DFT results

Crystal & Symmetry & Case & Theory & Result \\
\hline
elemental silicon & Fd-3m, No. 227 & in tension along [211], other stresses relaxed & DFT-r2SCAN & transverse strain (along [01-1], at 1% tensile strain) -0.2 %; transverse strain (along [01-1], at 2.5% tensile strain) -0.6 %; transverse strain (along [01-1], at 5% tensile strain) -1.1 %; transverse strain (along [01-1], at 7.5% tensile strain) -1.4 %; transverse strain (along [01-1], at 10% tensile strain) -1.8 %; transverse strain (along [01-1], at 12.5% tensile strain) -2.0 % \\
gallium monoarsenide & F-43m, No. 216 & ordered Cd-for-Ga substitution (1 per 8 Ga sites), neutral Ga7CdAs8 cell of symmetry F-43m, in tension along [111], other stresses relaxed & DFT-r2SCAN & transverse strain (perpendicular to the load and to [1-10], at 1% tensile strain) -0.3 %; transverse strain (perpendicular to the load and to [1-10], at 2.5% tensile strain) -0.6 %; transverse strain (perpendicular to the load and to [1-10], at 5% tensile strain) -1.2 %; transverse strain (perpendicular to the load and to [1-10], at 7.5% tensile strain) -1.6 %; transverse strain (perpendicular to the load and to [1-10], at 10% tensile strain) -1.9 %; transverse strain (perpendicular to the load and to [1-10], at 12.5% tensile strain) -2.1 % \\